Calculated properties

* α-cristobalite SiO2(101) with 4.9 ≡Si-OH per nm² (one OH per surface Si bearing it), etch step (*CH2)2(*O)SiF + H2O(g) → (*CH2)(*O)SiF(OH) + *CH3 (H2O breaking the Si-C back bond; CH2 in place of two of the site's O neighbours), periodic surface cell, 1.63 nm² in area: HSE06-D3(BJ)//r²SCAN+rVV10 (remark: r2SCAN+rVV10 missed its lab check on barriers) E(TS) − E(adsorbed state) 2.34 eV, transition-state energy vs. reactants at infinite separation 1.74 eV, E_a,rev 2.19 eV